Calculated properties

Al$_{4}$NAs$_{3}$ [Amm2, no. 38] by GFN1-xTB (tight binding) (remark: doubtful: it relaxed to a cell whose proportions differ from the given one's by over 8%) -> average volume per atom 18 Å^3/atom
BaSrAgBi [F$\bar{4}$3m, no. 216] by PET-MAD-S 1.6 (machine-learned potential) -> average volume per atom 35 Å^3/atom
CaPb3Ge2O8 [C2], +0.5% uniaxial strain along [010] by hybrid DFT (HSE06) -> average volume per atom 16 Å^3/atom
SrLa$_{2}$Pd$_{9}$ [R$\bar{3}$m, no. 166], at 4 GPa by DFT (r2SCAN) -> average volume per atom 19 Å^3/atom
CoNi2Pd [P4/mmm], +2% biaxial strain in the (001) plane by EAM (force field) -> average volume per atom 12 Å^3/atom
Ni$_{3}$Au$_{4}$ [I4/mmm, no. 139], -1.2% uniaxial strain along [100] by EAM (force field) -> average volume per atom 14 Å^3/atom
Ag$_{2}$HfS$_{2}$Se [C2/m, no. 12], +1% uniaxial strain along [010] by DFT (r2SCAN) -> average volume per atom 23 Å^3/atom
InAlNSb [P3m1, no. 156] by DFT (LDA) -> average volume per atom 21 Å^3/atom